At the HLE16 level, the (100) surface of Cu2Ge3O8 [C2/m] (9.6 Å film) (remark: not the ground state) shows a work function of 7.84 eV.

According to DFT (PBEsol), the (100) surface of Nb4Ru5Co [C2/m] (13.3 Å film) has a work function of 3.82 eV.